DFT results

We ran PBEsol ΔSCF on r2SCAN+rVV10 geometries on a surface Ni atom (bonded to 4 Si, and to N of the adsorbate; 0.1 Å above the adsorbate-free surface's top heavy atom) beside intact adsorbed benzotriazole on bare NiSi(010), in the setting Pnma, whose b is the shortest axis (coverage 0.89 per nm²) (remark: its lab check passed, but had no case like this; the thin slab distorts; the surface is metastable, as it has a lower form) and found that its core-level Ni 2p3/2 binding-energy shift (relative to the substrate's own line) is -0.78 eV.